Computed values

dissociation step *CCCHCC → *CCHCC + *C on the (110) facet of RuAl terminated by both Al and Ru by optB88-vdW//rev-vdW-DF2 (remark: the same calculation in rev-vdW-DF2 missed its lab check) => activation energy (E_a) relative to the adsorbed reactant state 1.61 eV
polar orthorhombic (Pca21) Hf0.75Zr0.25O2 with Sr on 3.12% of the cation sites and compensating vacancies on 1.56% of the O sites, stress-free, one quasi-random Hf23Zr8SrO63 cell, uniform polarization reversal through the tetragonal structure by DFT-r2SCAN (remark: not checked against measurements) => transition-state energy for polarization switching, relative to the initial polar state 65.2 meV per formula unit, E_reversed − E_initial (dopants fixed in place) 27.4 meV per formula unit, half of the polarisation reversal 2P_s along the c-axis 47.5 μC/cm2
Zn2SnO4 (P4122) doped with Ta on 6.25% of the Sn sites (7.7×10²⁰ cm⁻³), periodic array of neutral dopants, at the undoped r2SCAN lattice, no spin-orbit coupling by DFT-r2SCAN (remark: the same calculation in HSE06 missed its lab check) => c-axis electron conductivity mass of the pristine host under equivalent rigid-band n-type doping 0.403 m_e, optical effective mass normal to c of the undoped host at the same electron density in the rigid-band approximation 0.397 m_e
F_i near the a-Al2O3/a-InGaZnO4 interface, 0.2 Å into the amorphous Al2O3 from interface 1, bonded to 2 Al at charge +1, bonded to 3 Al at charge -1, Fermi level at the VBM of amorphous InGaZnO4, against F2 molecules by HISS (remark: one site in one model; includes a wider rearrangement of the stack; the defect moves or rebonds away from this site; not checked against measurements) => formation energy (q = +1) -3.10 eV